Task: estimate the HSE06 ΔSCF on r²SCAN geometries result for an In atom (neighbours O at 2.05, 2.10, 2.14, 2.16, 2.41 and 2.60 Å; nearest metal Zn at 2.91 Å; 3.26 Å from the defect) at interstitial H (charge +1; as a hydroxyl; nearest metals Zn at 2.3 Å, In at 2.5 Å, Zn at 2.8 Å, In at 2.9 Å and Zn at 3.1 Å) in InGaZnO4 quenched into the amorphous state at 270 K ps⁻¹ (remark: not checked against measurements; a learned potential made the glass; without the cell's charged background, about 0.2 eV higher per unit of positive charge).
Answer: In 3d core-level binding energy shift relative to the In average in the defect-free film 0.24 eV

Task: estimate the HSE06 ΔSCF on r²SCAN geometries result for an In atom (with a share of the trapped electrons; neighbours O at 2.17, 2.20, 2.38 and 2.52 Å; nearest metal Zn at 2.80 Å; 1.74 Å from the defect) at an O vacancy (charge 0; the missing O was bonded to 1 In, 1 Ga and 2 Zn; nearest metals Zn at 1.7 Å, In at 1.7 Å, Ga at 2.0 Å, Zn at 2.4 Å and Zn at 3.5 Å) in amorphous 2:1:3 indium-gallium-zinc oxide (remark: not checked against measurements; a learned potential made the glass; it may ionize in a larger cell; includes a lasting rearrangement of the glass).
Answer: In 3d core-level binding energy shift relative to the In average in the defect-free film -0.61 eV

Q: What does LAK ΔSCF on r²SCAN geometries give for an In atom (neighbours O at 2.11, 2.13, 2.13, 2.20 and 2.27 Å; nearest metal In at 3.19 Å; 2.39 Å from the defect) at an O vacancy (charge +2; the missing O was bonded to 4 In; nearest metals In at 2.2 Å, In at 2.4 Å, In at 2.4 Å, In at 2.7 Å and In at 4.0 Å) in In2O3 in the amorphous phase (remark: not checked against measurements; a learned potential made the glass; without the cell's charged background, about 0.2 eV higher per unit of positive charge)?
A: The In 3d core-level binding energy shift relative to the In average in the defect-free film is 0.23 eV.

Q: What does HSE06 ΔSCF on r²SCAN geometries give for Cu on Zn's site next to In on Zn's site in wurtzite ZnO (space group P63mc) (charge 0, atom: In with 4 O at 2.03 to 2.12 Å, part of the defect) (remark: such values missed their lab check, which had only other elements)?
A: The In 3d core-level shift with respect to In_Zn in the +1 charge state is -0.66 eV.

Q: What does PBEsol ΔSCF on r²SCAN geometries give for a vacancy of P next to interstitial H in zinc-blende InP (space group F-43m) (charge +2, atom: In with 1 H at 1.86 Å and 3 P at 2.56 Å, 1.9 Å from the defect) (remark: such values missed their lab check, which had only other elements; one k-point can split like atoms by about 0.3 eV)?
A: The In 3d core-electron binding energy shift (ΔCEBE) relative to the pristine lattice is 0.49 eV.

Task: estimate the HSE06 ΔSCF on r²SCAN geometries result for an In atom (neighbours O at 2.07, 2.16, 2.17 and 2.19 Å; H at 1.85 Å; nearest metal In at 3.13 Å; 1.85 Å from the defect) at an O vacancy holding two H (charge 0; as two H on metals; the missing O was bonded to 3 In; nearest metals In at 2.0 Å, In at 2.2 Å, In at 2.5 Å, Zn at 2.6 Å and In at 3.6 Å) in amorphous 3:1:1 indium-gallium-zinc oxide (remark: not checked against measurements; a learned potential made the glass).
Answer: In 3d core-level binding energy shift relative to the In average in the defect-free film 0.49 eV

Q: What does LAK ΔSCF on r²SCAN geometries give for an In atom (with a share of the trapped electrons; neighbours O at 2.13, 2.21, 2.27 and 2.57 Å; nearest metal In at 3.15 Å; 2.41 Å from the defect) at interstitial H (charge -1; as a hydroxyl; nearest metals In at 2.4 Å, In at 2.7 Å, In at 2.7 Å, In at 2.8 Å and In at 3.0 Å) in amorphous indium-gallium oxide (1:2 In:Ga) (remark: not checked against measurements; a learned potential made the glass; it may ionize in a larger cell; metals trap two of the electrons, and in HSE06 such forms are almost never as stable as charge +1; includes a lasting rearrangement of the glass; without the cell's charged background, about 0.2 eV higher per unit of positive charge)?
A: The In 3d core-level binding energy shift relative to the In average in the defect-free film is -0.97 eV.

Task: estimate the HSE06 ΔSCF on r²SCAN geometries result for an In atom (with a share of the trapped electrons; neighbours O at 2.19, 2.20, 2.27, 2.40 and 2.57 Å; nearest metal In at 2.99 Å; 1.76 Å from the defect) at an O vacancy (charge 0; the missing O was bonded to 4 In; nearest metals In at 1.8 Å, In at 2.0 Å, In at 2.8 Å, In at 2.8 Å and In at 3.7 Å) in amorphous indium-zinc oxide (5:1 In:Zn) (remark: not checked against measurements; a learned potential made the glass; the structure isn't a minimum in HSE06; it may ionize in a larger cell; includes a lasting rearrangement of the glass).
Answer: In 3d core-level binding energy shift relative to the In average in the defect-free film -0.37 eV

Task: estimate the r²SCAN ΔSCF result for an In atom (with a share of the trapped electrons; neighbours O at 2.16, 2.23, 2.24, 2.31 and 2.34 Å; nearest metal In at 2.96 Å; 2.6 Å from the defect) at interstitial H (charge -1; as a hydroxyl; nearest metals Zn at 2.4 Å, Zn at 2.4 Å, In at 2.6 Å, In at 2.7 Å and In at 2.9 Å) in amorphous 3:1:2 indium-gallium-zinc oxide (remark: not checked against measurements; a learned potential made the glass; the structure isn't a minimum in HSE06; it may ionize in a larger cell; metals trap two of the electrons, and in HSE06 such forms are almost never as stable as charge +1; includes a lasting rearrangement of the glass; without the cell's charged background, about 0.2 eV higher per unit of positive charge).
Answer: In 3d core-level binding energy shift relative to the In average in the defect-free film -0.04 eV

Task: estimate the r²SCAN ΔSCF result for the nearest metal to an H on metal at an O vacancy holding one H (charge +1) in amorphous 2:1:1 indium-gallium-zinc oxide (remark: not checked against measurements; a learned potential made the glass; without the cell's charged background, about 0.2 eV higher per unit of positive charge; some sites include a lasting rearrangement of the glass).
Answer: In 3d binding energy minus its mean value in the defect-free film (averaged over 7 In sites) 0.17 eV, In 3d XPS binding-energy shift from the element's average in the defect-free film (lowest of 7 sites occupied by In) -0.11 eV, XPS binding-energy shift of In 3d from the indium average in the defect-free film (highest value among 7 sites where the probed atom is In) 0.35 eV, Zn 2p binding energy minus its mean value in the defect-free film (averaged over 6 Zn sites) 0.42 eV, Zn 2p XPS binding-energy shift from the element's average in the defect-free film (lowest of 6 sites occupied by Zn) 0.18 eV and XPS binding-energy shift of Zn 2p from the zinc average in the defect-free film (highest value among 6 sites where the probed atom is Zn) 0.83 eV

Task: estimate the HSE06 ΔSCF on r²SCAN geometries result for the metal atom (of those within 4 Å) whose 1s level changes most at interstitial H (charge +1) in amorphous 2:2:1 indium-gallium-zinc oxide (remark: not checked against measurements; a learned potential made the glass; without the cell's charged background, about 0.2 eV higher per unit of positive charge; some sites include a lasting rearrangement of the glass).
Answer: In 3d XPS binding-energy shift from the element's average in the defect-free film (lowest of 11 sites occupied by In) -0.21 eV, XPS binding-energy shift of In 3d from the indium average in the defect-free film (highest value among 11 sites where the probed atom is In) 0.75 eV, avg. ΔBE(In 3d) (7 sites bonded to 5 O, vs. mean In BE of the defect-free film) 0.40 eV, avg. ΔBE(In 3d) (4 sites bonded to 6 O, vs. mean In BE of the defect-free film) 0.02 eV, Zn 2p binding energy minus its mean value in the defect-free film (averaged over 10 Zn sites) 0.15 eV and Zn 2p XPS binding-energy shift from the element's average in the defect-free film (lowest of 10 sites occupied by Zn) -0.29 eV

Task: estimate the r²SCAN ΔSCF result for an In atom (with a share of the trapped electrons; neighbours O at 2.13, 2.20, 2.21 and 2.32 Å; nearest metal Ga at 2.70 Å; 2.87 Å from the defect) at interstitial H (charge -1; as a hydroxyl; nearest metals Zn at 2.5 Å, Ga at 2.6 Å, In at 2.8 Å, In at 2.9 Å and In at 3.0 Å) in amorphous In-Ga-Zn oxide (In:Ga:Zn = 2:3:1) (remark: not checked against measurements; a learned potential made the glass; metals trap two of the electrons, and in HSE06 such forms are almost never as stable as charge +1; includes a lasting rearrangement of the glass; without the cell's charged background, about 0.2 eV higher per unit of positive charge).
Answer: In 3d core-level binding energy shift relative to the In average in the defect-free film -0.49 eV

Q: What does HSE06 ΔSCF on r²SCAN geometries give for an In atom (with a share of the trapped electrons; neighbours O at 2.18, 2.18, 2.18 and 2.21 Å; nearest metal In at 2.82 Å; 1.88 Å from the defect) at an O vacancy holding one H (charge -1; as H on metal; the missing O was bonded to 2 In and 1 Ga; nearest metals In at 1.4 Å, In at 1.9 Å, Ga at 2.2 Å, In at 3.4 Å and In at 3.4 Å) in amorphous indium-gallium oxide (2:1 In:Ga) (remark: not checked against measurements; a learned potential made the glass; metals trap two of the electrons, and in HSE06 such forms are almost never as stable as charge +1; without the cell's charged background, about 0.2 eV higher per unit of positive charge)?
A: The In 3d core-level binding energy shift relative to the In average in the defect-free film is -0.25 eV.

Q: What does LAK ΔSCF on r²SCAN geometries give for an In atom (with a share of the trapped electrons; neighbours O at 2.17, 2.23, 2.24 and 2.25 Å; nearest metal Zn at 2.64 Å; 3.34 Å from the defect) at interstitial H (charge -1; as a hydroxyl; nearest metals Zn at 2.4 Å, Zn at 2.5 Å, In at 2.5 Å, In at 2.9 Å and In at 3.3 Å) in amorphous 5:1:3 indium-gallium-zinc oxide (remark: not checked against measurements; a learned potential made the glass; it may ionize in a larger cell; metals trap two of the electrons, and in HSE06 such forms are almost never as stable as charge +1; includes a lasting rearrangement of the glass; without the cell's charged background, about 0.2 eV higher per unit of positive charge)?
A: The In 3d core-level binding energy shift relative to the In average in the defect-free film is -0.37 eV.

Q: What does r²SCAN ΔSCF on HSE06 geometries give for an In atom (bonded to 5 O at 2.08 to 2.33 Å; 3.6 Å into the amorphous InGaZnO4 from the interface) in a stack of a-SiO2 on a-InGaZnO4 (model 2) (remark: atoms' shifts narrowly missed their lab check; one small model of the interface)?
A: The In 3d XPS peak shift towards higher binding energy from the average position inside the amorphous InGaZnO4 is 0.23 eV.

Task: estimate the HSE06 ΔSCF on r²SCAN geometries result for an In atom (neighbours O at 2.14, 2.18, 2.18, 2.24 and 2.36 Å; H at 1.89 Å; nearest metal Zn at 3.14 Å; 1.89 Å from the defect) at interstitial H (charge -1; as H on metal; nearest metals In at 1.9 Å, Zn at 2.0 Å, In at 2.0 Å, Ga at 3.2 Å and In at 3.5 Å) in amorphous 4:1:1 indium-gallium-zinc oxide (remark: not checked against measurements; a learned potential made the glass; usually not the lowest form at this charge; without the cell's charged background, about 0.2 eV higher per unit of positive charge).
Answer: In 3d core-level binding energy shift relative to the In average in the defect-free film -0.18 eV

Q: What does LAK ΔSCF on r²SCAN geometries give for an In atom (with a share of the trapped electrons; neighbours O at 2.08, 2.26, 2.32 and 2.40 Å; nearest metal Zn at 2.64 Å; 3.47 Å from the defect) at interstitial H (charge -1; as a hydroxyl; nearest metals Zn at 2.3 Å, Zn at 2.4 Å, In at 2.5 Å, Ga at 2.6 Å and Ga at 2.8 Å) in amorphous 1:1:2 indium-gallium-zinc oxide (remark: not checked against measurements; a learned potential made the glass; it may ionize in a larger cell; metals trap two of the electrons, and in HSE06 such forms are almost never as stable as charge +1; without the cell's charged background, about 0.2 eV higher per unit of positive charge)?
A: The In 3d core-level binding energy shift relative to the In average in the defect-free film is -0.88 eV.

Task: estimate the LAK ΔSCF on r²SCAN geometries result for an In atom (neighbours O at 2.07, 2.10, 2.13, 2.18 and 2.29 Å; nearest metal In at 3.13 Å; 2.34 Å from the defect) at an O vacancy (charge +2; the missing O was bonded to 4 In; nearest metals In at 1.8 Å, In at 2.3 Å, In at 2.7 Å, In at 2.7 Å and In at 3.4 Å) in amorphous indium-zinc oxide (1:1 In:Zn) (remark: not checked against measurements; a learned potential made the glass; the structure isn't a minimum in HSE06; includes a lasting rearrangement of the glass; without the cell's charged background, about 0.2 eV higher per unit of positive charge).
Answer: In 3d core-level binding energy shift relative to the In average in the defect-free film -0.03 eV

Q: What does r²SCAN ΔSCF give for an In atom (with a share of the trapped electrons; neighbours O at 2.09, 2.14, 2.24, 2.31 and 2.59 Å; nearest metal In at 2.82 Å; 3.92 Å from the defect) at interstitial H (charge -1; as a hydroxyl; nearest metals Ga at 2.4 Å, Ga at 2.5 Å, In at 2.6 Å, Ga at 2.7 Å and In at 2.9 Å) in amorphous 1:4:1 indium-gallium-zinc oxide (remark: not checked against measurements; a learned potential made the glass; metals trap two of the electrons, and in HSE06 such forms are almost never as stable as charge +1; includes a lasting rearrangement of the glass; without the cell's charged background, about 0.2 eV higher per unit of positive charge)?
A: The In 3d core-level binding energy shift relative to the In average in the defect-free film is -0.43 eV.

Q: What does HSE06 ΔSCF on r²SCAN geometries give for an In atom (with a share of the trapped electrons; neighbours O at 2.19, 2.20, 2.25, 2.27 and 2.29 Å; nearest metal In at 3.04 Å; 1.97 Å from the defect) at an O vacancy (charge 0; the missing O was bonded to 3 In; nearest metals In at 1.7 Å, In at 2.0 Å, In at 2.1 Å, In at 3.7 Å and In at 3.7 Å) in amorphous indium-gallium oxide (3:1 In:Ga) (remark: not checked against measurements; a learned potential made the glass; the structure isn't a minimum in HSE06; it may ionize in a larger cell)?
A: The In 3d core-level binding energy shift relative to the In average in the defect-free film is -0.42 eV.

Task: estimate the HSE06 ΔSCF on r²SCAN geometries result for the complex formed by In at a substitutional site and an interstitial Li atom in Si (charge 0, atom: In with 4 Si at 2.46 to 2.57 Å and 1 Li at 2.50 Å, part of the defect) (remark: such values missed their lab check, which had only other elements; one k-point can split like atoms by about 0.3 eV).
Answer: In 3d core-level shift with respect to In_Si in the -1 charge state 0.59 eV

Q: What does r²SCAN ΔSCF give for an In atom (with a share of the trapped electrons; neighbours O at 2.02, 2.08, 2.13 and 2.44 Å; nearest metal Zn at 2.72 Å; 2.02 Å from the defect) at an O vacancy (charge 0; the missing O was bonded to 1 In and 3 Zn; nearest metals Zn at 1.5 Å, Zn at 1.6 Å, In at 2.0 Å, Zn at 3.1 Å and Ga at 3.6 Å) in amorphous In-Ga-Zn oxide (In:Ga:Zn = 2:1:2) (remark: not checked against measurements; a learned potential made the glass)?
A: The In 3d core-level binding energy shift relative to the In average in the defect-free film is -0.17 eV.

Q: What does HSE06 ΔSCF on r²SCAN geometries give for an In atom (with a share of the trapped electrons; neighbours O at 2.08, 2.16, 2.30 and 2.34 Å; nearest metal Ga at 3.25 Å; 1.74 Å from the defect) at an O vacancy (charge 0; the missing O was bonded to 4 In; nearest metals In at 1.7 Å, In at 2.3 Å, In at 2.6 Å, In at 2.7 Å and Ga at 3.4 Å) in amorphous In-Ga-Zn oxide (In:Ga:Zn = 10:1:1) (remark: not checked against measurements; a learned potential made the glass; it may ionize in a larger cell)?
A: The In 3d core-level binding energy shift relative to the In average in the defect-free film is -0.90 eV.

Task: estimate the LAK ΔSCF on r²SCAN geometries result for an In atom (with a share of the trapped electrons; neighbours O at 2.22, 2.24, 2.26, 2.27, 2.30 and 2.58 Å; nearest metal In at 2.89 Å; 4.71 Å from the defect) at interstitial H (charge -1; as a hydroxyl; nearest metals Zn at 2.3 Å, In at 2.5 Å, Ga at 2.6 Å, In at 2.8 Å and In at 3.4 Å) in amorphous 3:2:1 indium-gallium-zinc oxide (remark: not checked against measurements; a learned potential made the glass; it may ionize in a larger cell; metals trap two of the electrons, and in HSE06 such forms are almost never as stable as charge +1; without the cell's charged background, about 0.2 eV higher per unit of positive charge).
Answer: In 3d core-level binding energy shift relative to the In average in the defect-free film -0.18 eV